| Compound | Space group | System | experimental value | Method | Remark | Result |
|---|---|---|---|---|---|---|
| GaAl2P2Sb | P3m1 | on the lattice of GaAl2P2As | - | MS2 | - | computed minimum direct energy gap 0.626 eV |
| Al4PAs3 | Pmm2 | - | - | r2SCAN+D3(BJ) | doubtful: it includes the strain energy of another functional's geometry | formation energy -0.63 eV per atom |
| germanium carbide | P3m1, No. 156 | -4.5% biaxial strain parallel to (0001) | - | MACE-MPA-0 (machine-learned potential) | - | cell volume per atom 11.5 Å3/atom |
| tetragonal YOCl | P4/nmm | +1.5% biaxial strain in the (110) plane | - | DFT-PBE | without LO-TO splitting | ω_max(Γ) 510 1/cm |
| GdLaPd₄ | F-43m, No. 216 | -1% biaxial strain parallel to (001) | - | DFT-PBEsol | - | maximum local spin moment 6.766 μ_B; strain-induced change in total energy 1.707 meV/atom; avg. in-plane stress (+ = tension) -1.453 GPa |
| stannite Cu₂HgGeS₄ | I-42m, No. 121 | - | - | SevenNet-0 (machine-learned potential) | - | formation energy -0.29 eV per atom |
| WMoS₂Te₂ | P3m1, No. 156 | +1.5% biaxial strain parallel to (0001) | - | SevenNet-0+D3(BJ) (machine-learned potential) | - | strain-induced change in total energy 4.945 meV/atom; avg. in-plane stress (+ = tension) 2.531 GPa |
| CoCuIn₂ | P-6m2, No. 187 | - | - | revPBE | - | density of states N(E) averaged over approximately EF ± 0.2 eV 0.660 states/eV per atom; spin polarization ratio near the Fermi energy -24.45 %; maximum local spin moment 0.913 μ_B |
| Bi₂RuAlO₆ | Fm-3m, No. 225 | - | - | PET-OMat-S (machine-learned potential) | - | cell volume per atom 11.7 Å3/atom |
| MgZnO₂ | Cm, No. 8 | - | Mg0.5Zn0.5O (alloy): band gap 4.5 eV (film, metastable solid solution) | HSE06@PBE | - | computed band-gap energy 3.89 eV |
| In2GaAlO6 | P-6m2 | +2.25% uniaxial strain along [0001] | - | DFT-PBE | - | strain-induced change in total energy 3.646 meV/atom; applied uniaxial stress (σ > 0 for tension) 4.446 GPa |
| Pb₅Sn₅S₆Te₄ | Cm, No. 8 | -2.4% biaxial strain parallel to (100) | - | DFT-PBE | - | strain-induced change in total energy 9.787 meV/atom; avg. in-plane stress (+ = tension) -2.273 GPa |